{"compound": "Mn2Ti3O8", "space_group": "C2/m, monoclinic", "method": "r2SCAN+U", "energy of formation [eV per atom]": -2.9}